Simulation summary

HISS predicts that V_O + H near the interface of a-HfO2 on a-In3GaZn2O8 (0.1 Å into the amorphous HfO2 from interface 1) (remark: one site in one model; shallow levels aren't counted; the passivant doesn't stay bonded at the defect; includes a wider rearrangement of the stack) has a stable charge across the gap of amorphous In3GaZn2O8 of 3 e.
TASK predicts that Si_In near the a-Al2O3/a-In3GaZn2O8 interface (2.3 Å into the amorphous In3GaZn2O8 from interface 1) (remark: one site in one model; shallow levels aren't counted) has a stable charge across the gap of amorphous In3GaZn2O8 of 1 e.